First-principles data

Q: What does r2SCAN+U give for monoclinic UAg$_3$I$_2$Cl$_6$ (space group C2/m)?
A: The magnetic moment on the uranium atom is 1.16 μ_B.

Task: estimate the DFT-r2SCAN result for Tl2Pb2OsO6 (space group C2/m).
Answer: magnetic moment on the osmium atom 0.94 μ_B

Q: What does r2SCAN+rVV10 give for monoclinic VLiP$_2$Se$_6$ (space group C2)?
A: The magnetic moment on the vanadium atom is 1.80 μ_B.

Q: What does r2SCAN+U+rVV10 give for trigonal Cr$_3$SeI$_7$ (space group P3m1)?
A: The magnetic moment on the chromium atom is 3.11 μ_B and the magnetic moment on the selenium atom is -0.26 μ_B.